Q: What does r2SCAN give for the Gd$_3$Si$_5$–CdSe(000$\bar{1}$) interface?
A: The interface energy is -1.10 J/m².

Q: What does r2SCAN give for the Y–InAlP$_2$(001) interface?
A: The interface energy is -2.97 J/m².

Q: What does r2SCAN give for the Pd$_2$Ge–SiGe(001) interface?
A: The interface energy is 0.791 J/m².

Task: estimate the r2SCAN result for Sm on AlGaSb2(001).
Answer: interface energy -2.65 J/m²